DFT results

Q: What does derived from the RPA on formation and cohesion (on PBEsol's orbitals) give for Li5Ga2 (R-3m, #166)?
A: The formation energy per lithium atom in the random phase approximation is -0.36 eV.

Q: What does derived from the RPA on formation and cohesion (on PBEsol's orbitals) give for Li7GaSi2 (R-3m)?
A: The formation energy per lithium atom in the random phase approximation is -0.41 eV.

Q: What does derived from the RPA on formation and cohesion (on r²SCAN's orbitals) give for Li13Sn5 (P-3m1, #164)?
A: The formation energy per lithium atom in the random phase approximation is -0.62 eV.

Task: estimate the derived from the RPA on formation and cohesion (on PBEsol's orbitals) result for LiCuGe (Cmcm).
Answer: formation energy per lithium atom in the random phase approximation -0.66 eV